Computed values

compound & space group & method & result \\
\hline
monoclinic V2CrGa2 & C2/m, #12 & r²SCAN & principal EFG component V_zz at the Cr site 2.20 ×10²¹ V/m²; electric field gradient asymmetry η at the chromium nucleus 0.67; magnitude of C_Q(Cr) 7.98 MHz; highest Cr NQR frequency 4.28 MHz \\
orthorhombic LaNiAl2 & Cmcm, #63 & r²SCAN & principal EFG component V_zz at the La site 16.8 ×10²¹ V/m²; electric field gradient asymmetry η at the lanthanum nucleus 0.82; magnitude of C_Q(La) 83.8 MHz; highest La NQR frequency 16.7 MHz; principal EFG component V_zz at the Ni site 2.24 ×10²¹ V/m²; electric field gradient asymmetry η at the nickel nucleus 0.77 \\
cubic ReP2H8Br6 & Fm-3m, #225 & r2SCAN+rVV10 & principal EFG component V_zz at the P site 0.01 ×10²¹ V/m²; electric field gradient asymmetry η at the phosphorus nucleus 0.00; principal EFG component V_zz at the H site 1.69 ×10²¹ V/m²; electric field gradient asymmetry η at the hydrogen nucleus 0.00; magnitude of C_Q(H) 0.116 MHz; highest H NQR frequency 0.087 MHz \\
YTa2Si2 & I4/mmm & r²SCAN & principal EFG component V_zz at the Y site -6.98 ×10²¹ V/m²; electric field gradient asymmetry η at the yttrium nucleus 0.00; principal EFG component V_zz at the Ta site 9.76 ×10²¹ V/m²; electric field gradient asymmetry η at the tantalum nucleus 0.00; magnitude of C_Q(Ta) 748 MHz; highest Ta NQR frequency 160 MHz \\
cubic Ti5Rh3 & Im-3m, #229 & r²SCAN & principal EFG component V_zz at the Rh site -10.3 ×10²¹ V/m²; electric field gradient asymmetry η at the rhodium nucleus 0.00 \\
orthorhombic Sc6Co5Ni & Cmmm, #65 & r²SCAN & principal EFG component V_zz at the Ni site 0.54 ×10²¹ V/m²; electric field gradient asymmetry η at the nickel nucleus 0.78; magnitude of C_Q(Ni) 2.12 MHz; highest Ni NQR frequency 1.16 MHz \\
RbAg5F8 & C2/m & r²SCAN & principal EFG component V_zz at the Rb site 2.41 ×10²¹ V/m²; electric field gradient asymmetry η at the rubidium nucleus 0.48; magnitude of C_Q(Rb) 7.78 MHz; highest Rb NQR frequency 4.03 MHz \\
monoclinic Ca2BiNiO6 & P2_1/m, #11 & r2SCAN+U & principal EFG component V_zz at the Ni site 4.00 ×10²¹ V/m²; electric field gradient asymmetry η at the nickel nucleus 0.08; magnitude of C_Q(Ni) 15.7 MHz; highest Ni NQR frequency 7.84 MHz; principal EFG component V_zz at the Bi site -21.6 ×10²¹ V/m²; electric field gradient asymmetry η at the bismuth nucleus 0.61 \\